Calculated properties

We ran PBEsol on NaTlSeS₂ (Cc) (remark: doubtful) and found that its static dielectric constant is 19.9.